Computed values

HSE06 with spin–orbit coupling gives n-type conduction in Ba2MoO3F4 (Cc) a maximum power factor per unit relaxation time (PF/τ) at 300 K of 14 ×10¹⁰ W/(m K² s), a maximum power factor per unit relaxation time (PF/τ) at 600 K of 25 ×10¹⁰ W/(m K² s) and a maximum power factor per unit relaxation time (PF/τ) at 900 K of 34 ×10¹⁰ W/(m K² s). r2SCAN gives AgBS2 (I-42d) (for T = 300 K) a median free path ℓ of the phonons that carry heat of 7.3 nm, a thermal-conductivity-weighted median phonon group velocity of 2.0 km s⁻¹ and a median τ of heat-carrying phonons of 6.3 ps. r2SCAN+U gives NiTeO4 (Imma) (for T = 300 K) a frequency ω at which the normalized cumulative κL reaches 50% of 66 cm-1 and a frequency ω at which the normalized cumulative κL reaches 90% of 148 cm-1. r2SCAN+rVV10 and r2SCAN predicts that InSbSe (Cm) has a Fröhlich coupling constant α for electrons of 0.343, a polaron binding energy for electrons of 7.5 meV, an electron polaron mass of 0.28 m₀, a hole Fröhlich coupling constant of 0.577, a hole-polaron binding energy Eb of 13 meV and a m* (hole polaron) of 0.68 m₀. r2SCAN predicts that high-pressure orthorhombic iron tetraphosphide (remark: signs depend on the cell's orientation) has a Pockels coefficient r63 of 1.16 pm/V, a Pockels coefficient r41 of 0.77 pm/V and a Pockels coefficient r52 of 0.73 pm/V. r2SCAN gives strontium orthogermanate (Sr2GeO4) (Pna2_1) (for T = 300 K) a wavenumber below which modes carry 50% of the heat in a polycrystal with 100 nm grains of 46 cm-1 and a wavenumber below which modes carry 90% of the heat in a polycrystal with 100 nm grains of 133 cm-1. r2SCAN+rVV10 gives CuMnP2S6 (C2) (remark: without LO-TO splitting) a maximum zone-center phonon frequency (no LO-TO splitting) of 590 cm-1. r2SCAN with spin–orbit coupling gives n-type conduction in Zn3Al2Te6 (R3) a maximum power factor per unit relaxation time (PF/τ) at 300 K of 40 ×10¹⁰ W/(m K² s), a maximum power factor per unit relaxation time (PF/τ) at 600 K of 76 ×10¹⁰ W/(m K² s) and a maximum power factor per unit relaxation time (PF/τ) at 900 K of 110 ×10¹⁰ W/(m K² s).